Crystal; System; Theory; Remark; Result
reaction Rh(Me-amd)(CO)2* → Rh(CO)2* + Me-amd* on Rh(111) precovered with 10.2 Si per nm²; 1.57 nm² cell, Me-amd: N,N'-dimethylacetamidinate; rev-vdW-DF2; "this method missed its lab check on clean surfaces' barriers; the surface itself rearranges"; "activation barrier from the adsorbed reactant 0.09 eV; energy of the transition state relative to the gas-phase reactant -3.37 eV"
*SiHF → *SiH + *F on the Co/Si-terminated CoSi2(110) facet; -; optB88-vdW//rev-vdW-DF2; the same calculation in rev-vdW-DF2 missed its lab check; activation barrier from the adsorbed reactant 0.68 eV